First-principles data

When a neutral Ga-on-In antisite defect in InGaAl3N5 (indium gallium aluminum nitride) (Imm2) (50-atom cell, from the pure elements) is calculated with LDA (remark: doubtful: it includes the strain energy of another functional's geometry), the energy of formation is -1.25 eV.
We ran r2SCAN on the neutral Zr vacancy (site 3 of 3) in Zr5CN4 (Immm) (30-atom cell) and found that its average outward displacement of the defect's nearest neighbors is 0.114 angstrom and its max. displacement of host atoms is 0.135 angstrom.
We ran vdW-DF-C09 on the (11-20) surface of VWAl (P3m1) (10.8 Å film) (remark: doubtful: it includes the strain energy of another functional's geometry) and found that its E_surf is 2.97 J m-2.
When the (11-20) surface of Sc2SnN (R-3m) (9.8 Å film) is calculated with PBEsol, the average DOS within approximately ±0.2 eV of the Fermi level is 0.494 states/eV per atom.
When ZrNb3CN3 (P3m1) is calculated with r2SCAN, the enthalpy of formation is -1.27 eV per atom.
When MgCdZnS3 (magnesium cadmium zinc sulfide) (P6_3mc) is calculated with r2SCAN, the hole effective mass (harmonic mean over directions) is 0.664 m0.
When Li at the Ag position (13-fold site) in Ba-Mg-Ag-Zn compound BaMg2Ag4Zn (R-3m) (1 in 16) is calculated with r2SCAN, the ΔE_sub is -0.07 eV.
When the (11-20) face of CsAuF6 (cesium gold fluoride) (R-3m) (4.0 Å film) is calculated with HSE06, the computed E_gap is 4.73 eV.